First-principles data

Formula, Space group, System, Functional, Remark, Result
C, Fd-3m, "Pt on C's site, with the pure elements as reservoirs", HSE06, a hybrid suits this metal reservoir poorly; not checked against measurements, "defect formation energy E^f for a mid-gap Fermi level 12.82 eV; lowest-formation-energy charge state at midgap 0.00 e; formation energy (charge +2, Fermi level at VBM) 9.17 eV; formation energy (charge +1, Fermi level at VBM) 10.39 eV; formation energy (charge 0, Fermi level at VBM) 12.82 eV; formation energy (charge -2, Fermi level at VBM) 21.84 eV"
Aurivillius-phase SrBi2Ta2O9, Cmc21, "interstitial H, with the pure elements as reservoirs", r²SCAN with HSE06 band edges, a lower state may be missing; not checked against measurements, defect formation energy E^f for a mid-gap Fermi level -0.93 eV; lowest-formation-energy charge state at midgap 1 e